Simulation summary

According to MACE-MPA-0 (machine-learned potential), MgCuO₂ (#38) has a minimum optical phonon frequency ω_min at the Γ point (imaginary modes negative) of 124.3 cm⁻¹. As measured, unstrained TiO2 (anatase, I41/amd) has a smallest direct gap of 3.5 eV. At the DFT-LDA level, TiO₂-B ((001)-plane biaxial strain: +3%) shows a theoretical direct gap E_g,dir of 2.837 eV.